Computed values

Compound; Symmetry; Case; Functional; Remark; Result
Bi6Cu2GeSe14Si; P3; -; r2SCAN; doubtful; harmonic mean of the directional hole effective masses 0.923 m₀
Cl2ILi2Tl; I-42m; -; mBEEF; -; "harmonic mean of the directional hole effective masses 1.278 m₀; E_mix (ref. Li2TlI3 and Li2TlCl3, both P-4m2) -3.764 meV atom⁻¹"
S4TeZr; C2/m; two-dimensional structure, 1L; GLLB-SC; doubtful; harmonic mean of the directional hole effective masses 0.386 m₀
NbO5V; P4/nmm; -; LDA; -; harmonic mean of the directional hole effective masses 2.097 m₀
Sn2PtS5Se; Cm; -; r²SCAN+D3(BJ); doubtful; harmonic mean of the directional hole effective masses 0.726 m₀
Br3ClPdTl2; Amm2; -; r2SCAN; -; harmonic mean of the directional hole effective masses 0.551 m₀
Bi3O14Sb5; P1; -; r2SCAN; -; "harmonic mean of the directional hole effective masses 2.299 m₀; median optical transition energy 6.374 eV"
Ca2AgGaSe4; I-42m; -; HSE06; -; "harmonic mean of the directional hole effective masses 2.095 m₀; Hill shear modulus 7.10 GPa; isotropic Young's modulus in the Voigt–Reuss–Hill (VRH) scheme 20.12 GPa; stiffness matrix element C11 46.25 GPa; stiffness matrix element C12 36.78 GPa; stiffness matrix element C13 36.64 GPa"
GeHgRb2Se4; I-42m; -; r²SCAN+D3(BJ)+SOC; -; harmonic mean of the directional hole effective masses 0.712 m₀
Ge2SnSiO8; Imm2; -; WC; -; "harmonic mean of the directional hole effective masses 1.352 m₀; E_mix (ref. GeSiO4 and GeSnO4, both I41md) 41.39 meV atom⁻¹"
SrYAgSTe2; Cmcm; -; r2SCAN; -; harmonic mean of the directional hole effective masses 0.407 m₀
Al4AsGa6N3P6; C2; -; r2SCAN; -; "harmonic mean of the directional hole effective masses 0.316 m₀; E_mix (ref. Ga3Al2N2P3 and Ga3Al2As2P3, both I-4m2) 5.327 meV atom⁻¹"
Ga3InP3Sb; Pm; -; r2SCAN; doubtful: the gap is so narrow that the bands may be inverted; harmonic mean of the directional hole effective masses 0.129 m₀
Hf3S2Se2Te2; C2; sheet, 2 layers; rev-vdW-DF2; doubtful: the gap is so narrow that the bands may be inverted; harmonic mean of the directional hole effective masses 0.184 m₀
α-ZrNCl; Pmmn; -; HSE06+D3(BJ); doubtful; harmonic mean of the directional hole effective masses 0.681 m₀
Mg3S4Zn; Fmm2; -; r2SCAN; -; harmonic mean of the directional hole effective masses 0.645 m₀